Simulation summary

PBE run on ZrCrN2 [P4/mmm] finished: bare in-plane plasma frequency ωp,ab = 6.134 eV, c-axis unscreened plasma energy = 5.428 eV, directionally averaged resistivity–mean free path product = 9.689 10⁻¹⁶ Ω m², product of resistivity and electron mean free path in the ab plane = 9.218 10⁻¹⁶ Ω m², ρλ along the c-axis = 10.79 10⁻¹⁶ Ω m², Voigt-Reuss-Hill Poisson ratio ν_VRH = 0.233
PBEsol run on Sn2SrSi2 [#164] (remark: doubtful) finished: bare in-plane plasma frequency ωp,ab = 4.659 eV, c-axis unscreened plasma energy = 2.351 eV, ρλ along the c-axis = 59.78 10⁻¹⁶ Ω m²